DFT results

C adlayer on the Ru(10-15) surface (slab area 1.35 × 10⁻¹⁴ cm² per cell) was studied in rev-vdW-DF2, where its mean reaction energy per adsorbate for forming the adlayer from CH$_{4}$(g) and H$_{2}$(g), at 0.7 nm⁻² equals 1.03 eV and its mean reaction energy per adsorbate for forming the adlayer from CH$_{4}$(g) and H$_{2}$(g), at 3.0 nm⁻² equals 1.14 eV.
gaseous SFCl (name: chlorofluorosulfur) was studied in ωB97M-V//ωB97X-D3(BJ), where its cation relaxation energy (E$_{relaxed}$ − E$_{neutral}$ geometry) equals -0.21 eV.
Within r2SCAN+rVV10, a 4-monolayer WSe$_{2}$ film in the AbA/BcB/CaC/AbA configuration (sites labeled bottom to top, uppercase for anions, carriers induced equally by top and bottom gates, Fermi-Dirac occupations at 300 K, frozen geometry) (remark: not checked against measurements) is found to have a layer-resolved carrier fraction (layer 1 from the bottom, n$_{e}$ = 0.3×10¹³ cm⁻²) of 0.29, a layer-resolved carrier fraction (layer 2 from the bottom, n$_{e}$ = 0.3×10¹³ cm⁻²) of 0.40, a layer-resolved carrier fraction (layer 3 from the bottom, n$_{e}$ = 0.3×10¹³ cm⁻²) of 0.24, a layer-resolved carrier fraction (layer 4 from the bottom, n$_{e}$ = 0.3×10¹³ cm⁻²) of 0.07, a layer-resolved carrier fraction (layer 1 from the bottom, n$_{e}$ = 1×10¹³ cm⁻²) of 0.29 and a layer-resolved carrier fraction (layer 2 from the bottom, n$_{e}$ = 1×10¹³ cm⁻²) of 0.36.
Within PBEsol + Landauer transport, the Ni-rich antiphase boundary on (1 0 0) with displacement vector 1/2[1 -1 1] in CsCl-type NiAl (remark: the same calculation in r2SCAN missed its lab check on pure metals' clean boundaries) is found to have a RA of 0.344 fΩ m², a mean probability of electron backscattering at the interface of 25.5 % and a ballistic Landauer conductance per unit area of 0.7397 ×10¹⁵ S/m².
Within RPBE-D3//r2SCAN+rVV10, atomic F adsorbed on Si0.5Ge0.5(100)-(2×1), with one H on each dimer atom (adsorbate density 0.82 nm^-2) (remark: not checked against measurements; one random arrangement of the alloy; a bond of the surface opens) is found to have an adsorption energy (negative if bound) of -3.82 eV and an adsorption energy per half F$_{2}$ molecule consumed, free F$_{2}$ as reference of -2.84 eV.
F migration by the interstitial mechanism in HfN [Fm-3m] (at the highest saddle for diffusion in three dimensions, F next to 2 Hf and 2 N) was studied in r2SCAN, where its shortest F-Hf interatomic distance equals 1.94 Å, its shortest F-N interatomic distance equals 2.09 Å, its F offset from the nearest ideal N position equals 1.59 Å and its jump length λ of the fluorine atom equals 2.26 Å.
Within harmonic transition-state theory on r2SCAN+rVV10//rev-vdW-DF2, the loss of one Br atom from adsorbed CH$_{3}$Br to the Mo(321) surface, leaving CH$_{3}$* and Br* (remark: the same calculation in rev-vdW-DF2 missed its lab check on barriers) is found to have a log10 k$_{fwd}$ (s⁻¹) at 200 °C of 11.6, a log10 k$_{fwd}$ (s⁻¹) at 300 °C of 11.8, a log10 k$_{fwd}$ (s⁻¹) at 400 °C of 11.9, a base-10 logarithm of the per-site reverse rate constant in s⁻¹ at 300 °C and unit coverages of -13.7 and a log10 of the reactive uptake coefficient per gas-surface collision at T = 300 °C of 0.0.
wz-Al$_{0.67}$Sc$_{0.33}$N with a cation-site Y concentration of 12.5% (stress-free, one Al$_{26}$Sc$_{16}$Y$_{6}$N$_{48}$ SQS, most favourable unconstrained ferroelectric reversal path identified in a cell of 48 f.u.) was studied in r2SCAN (remark: not checked against measurements), where its energy barrier for polarization reversal equals 51.6 meV per formula unit.
A K-for-Al substitution (KAl) in α-Al$_{2}$O$_{3}$ [R-3c] (defect charge -2, K in a relaxed off-site position, scattering by free carriers excluded, 1e20 defects per cm³, mean over crystal directions) was studied in HSE06 (partly with r2SCAN force constants) + T-matrix and Boltzmann transport (remark: the same calculation in r2SCAN missed its lab check on dopants that give free carriers; the defect's scattering is probably a little low), where its relative decrease in lattice thermal conductivity κ$_{L}$ at room temperature equals 24 % and its defect-induced thermal resistivity at room temperature equals 8.7 m K/kW.
An O atom (bonded to 1 In and 3 Zn; 2.85 Å from the defect) at an O vacancy holding two H (charge 0; as two H on metals; the missing O was bonded to 1 In, 1 Ga and 1 Zn; nearest metals Zn at 2.1 Å, In at 2.1 Å, Zn at 2.7 Å, Ga at 3.0 Å and Ga at 3.1 Å) in a-InGaZnO$_{4}$ cooled at a rate of 3 × 10¹² K/s was studied in r2SCAN (remark: such values missed their lab check; a learned potential made the glass), where its ¹⁷O NMR quadrupolar coupling parameter C_Q equals -1.93 MHz and its electric field gradient asymmetry parameter equals 0.50.
an N vacancy near the interface of Si$_{3}$N$_{4}$ on polar Al$_{0.25}$Ga$_{0.75}$N surfaces (1.8 Å inside the a-Si$_{3}$N$_{4}$ layer, measured from interface 2 with the N-face (000-1) of Al$_{0.25}$Ga$_{0.75}$N, site bonded to 3 Si atoms) was studied in HSE06 (remark: one site in one model; the carrier is trapped on other atoms nearby), where its net spin magnetic moment in charge state 0 equals 1 Bohr magnetons, its shortest Si-Si distance across the vacancy in charge state 0 equals 2.44 Å and its largest atomic Hirshfeld spin population, on N, charge state 0 equals 0.62 Bohr magnetons.
A B-for-Ga substitution (BGa) in ZB GaAs (zero net charge) was studied in r2SCAN, where its d_B–As (4 nearest As) equals 2.17 Å and its radial force constant k$_{r}$ between B and each of its 4 nearest As neighbours equals 4.3 eV/Å².
the gas-phase dissociation GaMeBr → GaMe + Br was studied in r2SCAN-D4//ωB97X-D3(BJ) (remark: not checked against measurements), where its dissociation energy at 0 K equals 2.64 eV.
the gas-phase ion-pair formation e⁻ + MoCl5(SMe) → MoCl4(SMe)⁺ (rearranged) + Cl⁻ + e⁻ was studied in ωB97M-V//ωB97X-D3(BJ) (remark: not checked against measurements; spin-contaminated), where its 0 K thermochemical limit for the reaction equals 5.96 eV.
a regular O atom near the interface of amorphous SiO2 on amorphous InGaZnO4 (1.6 Å into the amorphous SiO2 from interface 1, total charge +1, reaction: O-H → H on another O, sought towards the channel's middle) was studied in HISS (remark: one path at one site in one model; not checked against measurements), where its forward activation energy equals 0.18 eV, its back-reaction barrier, E$_{b}$,rev equals 0.53 eV and its reaction energy, ΔE equals -0.35 eV.
Within HSE06-D3(BJ)//r2SCAN+rVV10, the ligand transfer F* + HCl → Cl* + HF, which hands Cl to a top Sc atom (originally bonded to 5 F) on ScF$_{3}$(100) at its fivefold site (periodic surface cell, 1.62 nm² in area) (remark: not checked against measurements) is found to have an energy of the separated products relative to the separated reactants of 0.04 eV, an energy of the adsorbed product state with respect to the separated reactants of -0.48 eV and a ΔE$_{des}$ of the gaseous product of 0.52 eV.
An In atom (neighbours O at 2.11, 2.12, 2.14, 2.26, 2.32 and 2.38 Å; H at 2.20 Å; nearest metal In at 3.24 Å; 2.2 Å from the defect) at interstitial H (charge 0; as H on metal; nearest metals In at 2.2 Å, In at 2.6 Å, Ga at 2.6 Å, In at 2.7 Å and In at 3.0 Å) in amorphous In-Ga-Zn-O (In:Ga:Zn = 4:1:1) was studied in LAK on r2SCAN geometries (remark: a learned potential made the glass; the structure isn't a minimum in HSE06; this form is never the stable one in HSE06), where its atomic s spin population ρ$_{s}$ in the PAW sphere equals -0.013 electrons, its n$_{p}$↑ − n$_{p}$↓ within the atomic PAW sphere equals -0.006 electrons and its d spin density integrated over the atom's PAW sphere equals 0.010 electrons.
Within PBEsol, tetragonal Ta$_{5}$Si$_{3}$ (cell and coordinates from the r²SCAN meta-GGA) is found to have a ρλ along the a axis at constant λ of 18.0 ×10⁻¹⁶ Ω m², a product of bulk resistivity and electron mean free path for current along c, with constant mean free path of 15.6 ×10⁻¹⁶ Ω m² and a resistivity × mean free path (constant MFP, based on direction-averaged conductivity) of 17.1 ×10⁻¹⁶ Ω m².
Within B2GP-PLYP-D3(BJ)//ωB97X-D3(BJ), gaseous AsF3 (name: arsenic trifluoride) (remark: not checked against measurements) is found to have an IE_ad of 12.30 eV, an adiabatic electron affinity of 0.63 eV and a VDE of the anion of 2.87 eV.
wurtzite AlN alloyed with In at 25% of cation sites, where In-containing and In-free basal cation planes alternate (stress-free Al$_{36}$In$_{12}$N$_{48}$ supercell, coherent polarization reversal via the layered hexagonal structure) was studied in HSE06 on r2SCAN+rVV10 geometries (remark: not checked against measurements), where its energy barrier for polarization reversal equals 381.4 meV per formula unit.
the reaction IrO2* → IrO* + O* on Ir(111) was studied in r2SCAN+rVV10//rev-vdW-DF2 (remark: this method puts whole depositions too far uphill), where its reaction energy with each species adsorbed separately equals -0.46 eV.
the Langmuir–Hinshelwood step HCl* + O* → OH* + Cl* on Si-terminated Mo$_{5}$Si$_{3}$(110) was studied in r2SCAN+rVV10//rev-vdW-DF2 (remark: the same calculation in rev-vdW-DF2 missed its lab check), where its reaction barrier referenced to the separately adsorbed reactants equals 0.11 eV.
Within DD-RSH-CAM, a Sb-for-Y substitution (SbY) in trigonal YOF (remark: a further charge may be stable) is found to have a q$_{max}$ (stable charge states) of 2 e and a lowest stable net charge of 0.00 e.
the elementary step SiF$_{2}$* + * → SiF* + F* on tetragonal WSi$_{2}$(112) with Si termination was studied in r2SCAN+rVV10//rev-vdW-DF2 (remark: the same calculation in rev-vdW-DF2 missed its lab check; the surface itself rearranges), where its activation barrier relative to the adsorbed reactant equals 0.73 eV and its E$_{TS}$ − E(gas-phase reactant) equals -1.61 eV.